Crystal & Space group & Case & Functional & Remark & Result \\
\hline
amorphous HfO$_{2}$ with 6.7 F atoms/nm² & - & surface Hf atom (bonded to 3 O and 3 F, and to P of the adsorbate; 2.7 Å below the adsorbate-free surface's top heavy atom) beside intact adsorbed PH3, coverage = 0.84/nm2 & PBEsol ΔSCF on r²SCAN+rVV10 geometries & its lab check passed, but had no case like this; one small patch, and a learned potential made the glass; the surface is metastable, as it has a lower form; its calibration, in a metal, may not carry over; a bond of the surface opens; less sure for a transition metal in a compound & Hf 4f7/2 BE (vs. E$_{vac}$ of the adsorbate-free surface, one-point calibration to experiment) 22.11 eV \\
amorphous In-Ga oxide (In:Ga = 2:1) & - & Ga atom (bonded to 5 O at 1.87 to 2.14 Å), defect-free, quenched sample 8 & HSE06 on r²SCAN geometries & such values missed their lab check; a learned potential made the glass & gallium-71 quadrupolar coupling C_Q 16.0 MHz \\
thermal ALD of rhodium films on Rh(211) from the β-diketonate precursor Rh(acac)(CO)$_{2}$ with HCOOH as the second reactant & - & doses: 10 Pa for 2 s then 100 Pa for 10 s, with 5 s purges, acac: acetylacetonate & a mean-field microkinetic model on rev-vdW-DF2 (worse than guessing on published processes) & this model missed its lab check; every site acts as a step edge in the model; the precursor already loosens a ligand as it lands; the model has no sink for the precursor's carbon, so any that stays limits growth; self-limited growth, with solid C favoured; not yet steady & net Rh deposition per ALD cycle at 200 °C 2.2 atoms/nm² \\
SiC & P63mc & interstitial F at the Si core of the basal 90° Shockley partial, 4H polytype, Burgers vector 1/3⟨1-100⟩, line along ⟨11-20⟩, glide plane (0001), core structure: glide set, with the double-period reconstruction, one defect per 12.3 Å of line & HSE06 on r²SCAN geometries & not checked against measurements & stable q (core site, E$_{F}$ − E$_{V}$ = E$_{g}$/2) 1 e; equilibrium charge state q in the bulk for E$_{F}$ = E$_{VBM}$ + E$_{g}$/2 -1 e; core-site defect level (+1/-1) above bulk E$_{v}$ 2.07 eV; bulk defect level (+1/-1) above E$_{v}$ 0.96 eV \\
the aqueous oxidation of the Si-H bond of SiH(SiH3)2-H (a cluster model of silicon) by H2O2 & - & 1 further explicit water, etchant at 1 mol/L, an alternative to the lowest path found, one-step oxidation & ωB97M-V/C-PCM//B3LYP-D4 & this method missed its lab check & Gibbs free energy barrier at 25 °C (largest rise from the reactants or any preceding minimum) 165.6 kJ mol⁻¹ \\
LuPdGe & Imm2, orthorhombic & at the r2SCAN equilibrium geometry, lattice constants ordered a < c < b & r²SCAN + spin-orbit coupling + Boltzmann transport with a constant mean free path & not checked against measurements & three-axis average of the transverse orbital MR at a field-mean free path product of 100 T nm 3.7 %; three-axis average of the transverse orbital MR at a field-mean free path product of 1000 T nm 99 %; three-axis-averaged longitudinal orbital magnetoresistance at Bλ = 100 T·nm 1.4 %; three-axis-averaged longitudinal orbital magnetoresistance at Bλ = 1000 T·nm 24 % \\
tantalum disilicide (TaSi$_{2}$) & P6$_{2}$22, hexagonal & C40-type structure, fully relaxed shear deformation in the (11$\bar{2}$0)[0001] system & PBEsol & not checked against measurements & shear strain (engineering) at peak stress 20.1 % \\
reaction Rh(cyclo[CCHCHCHCH])* → Rh* + cyclo[CCHCHCHCH]* on Si-terminated MnP-type RhSi(011) (axes b < a < c) precovered with 15.2 Si per nm² & - & surface cell area 1.58 nm² & r²SCAN+rVV10//rev-vdW-DF2 & the same calculation in rev-vdW-DF2 missed its lab check on clean surfaces' barriers; the saddle has no imaginary mode on a rigid slab; the surface itself rearranges & reverse activation energy relative to the separately adsorbed products 0.99 eV; ΔE$_{TS}$ relative to the clean surface (gas-phase reference for both) -1.40 eV \\
GaAl$_{3}$P$_{4}$ & P$\bar{4}$3m, cubic & K$_{Ga}$ center, alloy with ordered site occupancies & HSE06 & - & 300 K emission peak width (FWHM) for capture of a CBM electron by the -1 charge state 0.26 eV \\
zinc-blende GaP & F-43m & Cd on Ga's site next to Mg on Ga's site, charge -1, spin 1/2, about Cs symmetry, nucleus: P with 4 Ga at 2.35 to 2.37 Å, 3.75 Å from the atom with the most spin, mean of 2 alike & HSE06 & the isotropic part lacks core polarization & isotropic hfcc a(³¹P) 9.67 MHz; axial hyperfine parameter b of phosphorus-31 (with A∥ = a + 2b) 9.38 MHz \\
amorphous In-Ga oxide (In:Ga = 1:1) & - & O atom (bonded to 1 In and 2 Ga; 2.52 Å from the defect) at an O vacancy (charge +2; the missing O was bonded to 1 In and 2 Ga; nearest metals Ga at 2.2 Å, Ga at 2.3 Å, In at 2.5 Å, Ga at 2.8 Å and Ga at 3.6 Å) & HSE06 on r²SCAN geometries & such values missed their lab check; a learned potential made the glass & ¹⁷O quadrupole coupling constant (C_Q) 6.73 MHz \\
amorphous In-Zn oxide (In:Zn = 2:1) & - & Zn atom (neighbours O at 1.94, 1.97, 1.98 and 2.05 Å; nearest metal Zn at 2.49 Å; 3.64 Å from the defect) at interstitial H (charge +1; as a hydroxyl; nearest metals In at 2.6 Å, In at 2.7 Å, In at 2.7 Å, Zn at 2.8 Å and In at 2.9 Å) & r2SCAN & such values missed their lab check; a learned potential made the glass; includes a lasting rearrangement of the glass & ⁶⁷Zn NMR quadrupolar coupling parameter C_Q 26.8 MHz; asymmetry parameter η of the electric field gradient tensor 0.45 \\
clean Si(001)-2×1 & - & reaction GeH3Cl(g) → GeH3* + Cl* (dissociative adsorption; the two halves go to facing atoms of two dimer rows) at whichever two nearby dimer atoms give the lowest path (bare Si and bare Si), 2.36 nm² cell & HSE06-D3(BJ)//r²SCAN+rVV10 & r2SCAN+rVV10 missed its lab check on barriers; a state with two lone dangling bonds may have a lower, spin-polarized form; the saddle may be that of another motion & activation energy with respect to the adsorbed reactant 0.11 eV; overall activation energy, largest rise from any state to a later one 0.11 eV \\
pristine Ir(111) & - & C atom (bonded to H, C and Co, and to Ir of the surface) of intact adsorbed dicobalt hexacarbonyl tert-butylacetylene, coverage = 0.63/nm2 & r²SCAN ΔSCF on r²SCAN+rVV10 geometries & not checked against measurements; partly dissociated, with a bond stretched by over 18%; at best metastable, as a reacted form is lower & core-level C 1s binding-energy shift (relative to C bonded to H, C and 2 Co in gaseous CCTBA, after adding the adsorbate-free surface's work function) -1.22 eV; initial-state part of the C 1s shift (relative to C bonded to H, C and 2 Co in gaseous CCTBA, after adding the adsorbate-free surface's work function) 1.17 eV; final-state (screening) part of the C 1s shift (relative to C bonded to H, C and 2 Co in gaseous CCTBA, after adding the adsorbate-free surface's work function) -2.39 eV \\
fluorinated bixbyite In$_{2}$O$_{3}$(111) with 3.4 F/nm² & - & reaction In* + 3 F* + en(g) → In vacancy + InF3(en)(g) (en = ethylenediamine) at a top In atom (originally bonded to 3 O and 3 F), 1.78 nm² surface cell & r²SCAN+rVV10 & not checked against measurements & ΔE$_{overall}$ per atom removed 4.35 eV \\
the reaction Al(N(CH3)2)2Cl* → Al(N(CH3)2)2* + Cl* on Al/Ru-terminated RuAl(110) & - & - & harmonic transition-state theory on rev-vdW-DF2 & this method missed its lab check on barriers & base-10 logarithm of the forward reaction rate constant in s⁻¹ at 200 °C 9.5; base-10 logarithm of the forward reaction rate constant in s⁻¹ at 300 °C 10.1; base-10 logarithm of the forward reaction rate constant in s⁻¹ at 400 °C 10.5; log10 of the backward rate constant in site⁻¹ s⁻¹ at 300 °C and unit coverages 12.8; reactive sticking coefficient at 300 °C (log10) 0.0 \\